Calculated properties

the 180° domain wall on (100) in polar orthorhombic (Pca21) ZrO2, with the tetragonal pattern reversed and the polar layers in register, at -1% biaxial strain across the polar axis by DFT (PBEsol) (remark: not checked against measurements) -> wall energy 190.9 mJ/m², barrier for the whole wall to move one step (with oxygen crossing the cation plane) 34.0 mJ/m², change in polarization across the wall (with oxygen crossing the cation plane) 131.0 μC/cm²
180° domain wall on the (31-40) plane in wurtzite CuI, IDB* inversion domain boundary, kinks every 3½ unit cells, wall step by motion of these kinks, biaxial strain of -3% normal to the c axis by r2SCAN meta-GGA (remark: not checked against measurements; a lower form on the path isn't counted) -> wall energy -2.6 mJ/m², barrier for the whole wall to move one step 43.4 mJ/m²
180° domain wall on the (10-10) plane in wurtzite Al0.926Ca0.037Hf0.037N, IDB* zigzag inversion boundary, a single random decoration of 216 lattice sites by HSE06 on r2SCAN+rVV10 geometries (remark: not checked against measurements) -> wall energy 205 mJ/m², mean barrier for the wall to move one step, held flat 484 mJ/m²
180° domain wall on the (21-30) plane in wurtzite CdS, IDB* inversion domain boundary, kinks every 2½ unit cells, wall step by motion of these kinks, biaxial strain of -3% normal to the c axis by r2SCAN meta-GGA (remark: not checked against measurements) -> wall energy 148.2 mJ/m², barrier for the whole wall to move one step 84.0 mJ/m², change in polarization across the wall 117.2 μC/cm²